Computed values

triclinic KAgHgBr6 in P1, No. 1 by r2SCAN+rVV10 → shortest Br–Br distance 2.47 angstrom, Hg–Br nearest-neighbor distance 2.48 angstrom, Ag–Br nearest-neighbor distance 2.57 angstrom, K–Br nearest-neighbor distance 3.24 angstrom
rhombohedral Li3CoGa3O8 in R-3m, No. 166 by r2SCAN+U → unsigned quadrupole coupling constant (QCC) of Co 151 MHz, highest-frequency Co NQR line 32.4 MHz, electric field gradient V_zz at Ga 3.19 ×10²¹ V/m², EFG asymmetry parameter η at the Ga site 0.09, unsigned quadrupole coupling constant (QCC) of Ga 13.2 MHz, highest-frequency Ga NQR line 6.61 MHz
rhombohedral Bi2MgS4 in R-3m, No. 166 by r2SCAN+rVV10 → electron density-of-states effective mass 0.59 m_0, effective density of states in the conduction band at 300 K 1.1e+19 per cm³, energy separation to the next conduction band 0.39 eV, effective hole mass 0.91 m_0, m_dh* 1.0 m_0, N_V (300 K) 2.5e+19 per cm³
monoclinic TeS2O8 in C2/m, No. 12 by r2SCAN+rVV10 → electron effective mass at 14° from c* 0.70 m_0, m_e* (14° from [100]) 0.92 m_0, effective mass of electrons along the crystallographic b axis 2.6 m_0
triclinic Sr3P4O13 in P-1, No. 2 by r2SCAN shifted to the HSE06 gap → long-wavelength refractive index 1.62, ε_inf 2.61, refractive index at 589 nm 1.63, zero-frequency electronic birefringence Δn(0) 0.009, birefringence at 589 nm 0.009, constringence 81
PdP2S6 in C2 by HSE → theoretical electronic band gap 1.3 eV
trigonal Rb3LiCo2Br8 in P-3m1, No. 164 by HSE → highest Co on-site moment magnitude within atom-centered spheres 2.59 μB
atacamite Cu2(OH)3Cl by r²SCAN → elastic stiffness constant C11 141 GPa, elastic stiffness constant C12 43.2 GPa, elastic stiffness constant C13 53.0 GPa, elastic stiffness constant C22 119 GPa, elastic stiffness constant C23 63.1 GPa, elastic stiffness constant C33 84.6 GPa
triclinic C11H12ClO4P in P-1, No. 2 by r2SCAN+rVV10 → 2p-projected electron count per O site in the occupied bands 4.5, O 2p-band center vs. VBM (occupied states) -4.54 eV, 3p-projected electron count per Cl site in the occupied bands 5.0, Cl 3p-band center vs. VBM (occupied states) -3.83 eV
orthorhombic Sc3PdGa2AlGe2 in Amm2, No. 38 by r²SCAN → mean imaginary part of the interband dielectric function from 800 to 2500 nm 24
tetragonal Sr2Mg4SnGe3 in P-4m2, No. 115 by r²SCAN → average QTAIM atomic volume of Sr 21.4 Å^3, average QTAIM atomic volume of Mg 7.5 Å^3, average QTAIM atomic volume of Sn 39.9 Å^3, average QTAIM atomic volume of Ge 43.8 Å^3
orthorhombic YMg6Al in Amm2, No. 38 by r²SCAN → 4d-projected electron count per Y site in the occupied bands 2.9, occupied Y 4d band centre relative to E_F -1.43 eV, 3p-projected electron count per Al site in the occupied bands 3.3, occupied Al 3p band centre relative to E_F -2.23 eV
Ti3Ni2Cu3 in P-62m by r²SCAN → ratio of absorption cross-section to particle volume for a small sphere suspended in water at wavelengths of 400 to 700 nm 12 μm²/μm³, ratio of absorption cross-section to particle volume for a small sphere suspended in water at wavelengths of 700 to 1350 nm 4.4 μm²/μm³
tetragonal Sr2Au7Sn in P-4m2, No. 115 by r²SCAN → interband part of Im ε(ω) at a photon energy of 3 eV 6.9, interband part of Im ε(ω) at a photon energy of 5 eV 5.9
orthorhombic Sr2CaF6 in Immm, No. 71 by r²SCAN → average volume per atom 15 Å³ per atom
orthorhombic La3YNi4 in Pmm2, No. 25 by r²SCAN → 3d-projected electron count per Ni site in the occupied bands 8.9, occupied Ni 3d band centre relative to E_F -1.81 eV